DFT results

* B6N5P in Cm, +2.4% biaxial strain in the (001) plane, other dimensions held: MACE-MPA-0 (machine-learned potential) ΔE vs. the undeformed cell 17.36 meV/atom, average in-plane stress (tensile positive) 15.96 GPa
* trigonal AlGa₂Sb₃ in P3m1, biaxial ε_∥ = +2%, (101̄0) plane: PBEsol ΔE vs. the undeformed cell 7.614 meV/atom, average in-plane stress (tensile positive) 1.995 GPa
* white tin (tin), biaxial ε_∥ = -1%, (001) plane: PBE (remark: doubtful) ΔE vs. the undeformed cell 1.801 meV/atom
* MAX-phase CGaMo₂, biaxial ε_∥ = -1.2%, (0001) plane: PET-OMAD-S (machine-learned potential) ΔE vs. the undeformed cell 1.788 meV/atom, average in-plane stress (tensile positive) -1.802 GPa
* trigonal Ge₃Si₈Sn in P3m1, [0001] axis strained by +2%, remaining dimensions unchanged: GFN1-xTB (tight binding) ΔE vs. the undeformed cell 4.028 meV/atom, applied uniaxial stress (σ > 0 for tension) 2.714 GPa
* 3C-silicon carbide, biaxial ε_∥ = +4.5%, (001) plane: PET-OMat-S (machine-learned potential) ΔE vs. the undeformed cell 50.85 meV/atom, average in-plane stress (tensile positive) 16.23 GPa
* Nb₃S₆Se₂Sn, two-dimensional crystal, biaxial strain ε_∥ = +1.5%: MACE-MPA-0 (machine-learned potential) ΔE vs. the undeformed cell 3.315 meV/atom, average in-plane stress (tensile positive) 0.911 N/m
* monoclinic MoPt₄Si₆Ta in Pm, uniaxially strained by +0.8% along [001]: MACE-MPA-0 (machine-learned potential) ΔE vs. the undeformed cell 0.669 meV/atom, applied uniaxial stress (σ > 0 for tension) 1.796 GPa
* Au4MnO4 in I-42m, -0.75% uniaxial strain along [001]: MACE-MPA-0 (machine-learned potential) ΔE vs. the undeformed cell 0.104 meV/atom, applied uniaxial stress (σ > 0 for tension) -0.289 GPa
* SnSiO4 in Cmmm, +1% biaxial strain in the (001) plane: PET-OMAD-S (machine-learned potential) ΔE vs. the undeformed cell 2.491 meV/atom, average in-plane stress (tensile positive) 3.934 GPa
* rhombohedral InN₂Sc in R3̄m, uniaxially strained by +4.5% along [11̄00]: r2SCAN (remark: doubtful: it includes the strain energy of another functional's geometry) ΔE vs. the undeformed cell 30.55 meV/atom
* tetragonal BaCuGaP₂ in I4̄m2, [100] axis strained by +1%, remaining dimensions unchanged: SevenNet-0 (machine-learned potential) ΔE vs. the undeformed cell 0.621 meV/atom, applied uniaxial stress (σ > 0 for tension) 0.932 GPa
* tetragonal C₂CaHfNi₂ in P4̄m2, biaxial ε_∥ = -1%, (001) plane: PET-OMat-S (machine-learned potential) ΔE vs. the undeformed cell 3.199 meV/atom, average in-plane stress (tensile positive) -3.581 GPa
* orthorhombic Ge₃Si₅ in Amm2, biaxial ε_∥ = +1%, (100) plane: Tersoff (force field) ΔE vs. the undeformed cell 2.478 meV/atom, average in-plane stress (tensile positive) 1.865 GPa
* alpha-cristobalite SiO2 in P41212, +1.2% biaxial strain in the (001) plane: Vashishta (force field) ΔE vs. the undeformed cell 0.860 meV/atom, average in-plane stress (tensile positive) 0.804 GPa
* monoclinic CdHfO₇Si₂ in C2, biaxially strained by -2.4% in the (100) plane, cell otherwise fixed: PBEsol (remark: doubtful) ΔE vs. the undeformed cell 16.19 meV/atom